DFT results

Calculations on the calcium iron fluoride CaFeF4 in I4/mcm with r2SCAN+U yield an enthalpy of formation of -3.35 eV per atom.

With PBE, we obtain for LiMg(HF2)3 in R-3m an enthalpy of formation of -2.35 eV per atom.

With PBE, we obtain for Sc4Mg4B6O5 in R-3m an average volume per atom of 10.1 Å³/atom.

With r2SCAN, we obtain for the cesium magnesium palladium bromide Cs2MgPdBr6 in Fm-3m an enthalpy of formation of -1.43 eV per atom.